Simulation summary

| formula | symmetry | system | theory | calculated band gap [eV] |
|---|---|---|---|---|
| Rb2NiF6 | Fm-3m | - | DFT (r2SCAN) | 2.5 |
| ordered CaCuSb0.75As0.25 | I4mm, #107 | - | DFT-PBEsol | 0.0 |
| ordered Sn0.6Ge0.2Si0.2 | R3m, #160 | - | DFT-PBEsol | 0.0 |
| Ga5Si | P-62m, #189 | on the lattice of Al5Si | hybrid DFT (HSE06) | 0.0 |
| NbO-type tungsten mononitride | - | -1% biaxial strain in the (001) plane | OFR2 | 0.0 |
| TaTiSi2 | Pmn21, #31 | - | LAK | 0.0 |
| ScRhNiGa | F-43m, #216 | - | BLYP | 0.0 |
| CsRbLiInH6 | P3m1 | -0.8% biaxial strain in the (0001) plane | hybrid DFT (HSE06) | 2.6 |
| Ta4Mo | I4/m, #87 | - | hybrid DFT (HSE06) | 0.0 |
| ordered YP0.75Sb0.25 | Cmmm, #65 | on the lattice of Y4As3Sb | hybrid DFT (HSE06) | 0.0 |
| In2GaAl3P6 | P31m, #157 | - | TASK | 2.4 |
| Cs2KCuF6 | Fm-3m, #225 | - | HSE12 | 5.1 |